We ran r2SCAN with spin-orbit coupling in second variation on L21 SnCo2Sc and found that its orbital moment m_L of the most magnetic atom calculated with r²SCAN is 0.053 μB. We ran r2SCAN with spin-orbit coupling in second variation on CrWF6 [C2/m] and found that its orbital moment m_L of the most magnetic atom calculated with r²SCAN is -0.013 μB. When TcFeF7 [P-1] is calculated with r2SCAN with spin-orbit coupling in second variation, the orbital moment m_L of the most magnetic atom calculated with r²SCAN is 0.022 μB. We ran r2SCAN with spin-orbit coupling in second variation on CrF3 [R-3] and found that its orbital moment m_L of the most magnetic atom calculated with r²SCAN is -0.027 μB. We ran r2SCAN with spin-orbit coupling in second variation on Pt4RhMn3 [I4/mmm] and found that its orbital moment m_L of the most magnetic atom calculated with r²SCAN is 0.023 μB. When OsFeBiKO6 [R3] is calculated with r2SCAN with spin-orbit coupling in second variation, the orbital moment m_L of the most magnetic atom calculated with r²SCAN is 0.046 μB. When Co2P [Amm2] is calculated with r2SCAN with spin-orbit coupling in second variation, the orbital moment m_L of the most magnetic atom calculated with r²SCAN is 0.060 μB. We ran r2SCAN with spin-orbit coupling in second variation on cubic MnRb2F6 and found that its orbital moment m_L of the most magnetic atom calculated with r²SCAN is -0.017 μB. We ran r2SCAN with spin-orbit coupling in second variation on Rb2MnBr6 [Fm-3m] and found that its orbital moment m_L of the most magnetic atom calculated with r²SCAN is 0.043 μB. When Al2Fe3Th [Cmmm] is calculated with r2SCAN with spin-orbit coupling in second variation, the orbital moment m_L of the most magnetic atom calculated with r²SCAN is 0.055 μB. We ran r2SCAN with spin-orbit coupling in second variation on Pt2NiFe [I4/mmm] and found that its orbital moment m_L of the most magnetic atom calculated with r²SCAN is 0.072 μB. When K2LiCrBr6 [P-3m1] is calculated with r2SCAN with spin-orbit coupling in second variation, the orbital moment m_L of the most magnetic atom calculated with r²SCAN is 0.014 μB.